Computed values

VP4 [C2/c] by r²SCAN → smallest first-neighbour distance of vanadium 2.340 angstrom, first-shell V bond distance (max.) 2.422 angstrom
V3SnO8 [P2] by r²SCAN → smallest first-neighbour distance of vanadium 1.825 angstrom, first-shell V bond distance (max.) 2.091 angstrom